Computed values

| Formula | Symmetry | Method | Lowest optical phonon frequency at Γ (imaginary shown as negative) [cm⁻¹] |
|---|---|---|---|
| BiLiSr | P6$_{3}$/mmc | DFT-PBEsol | 55.35 |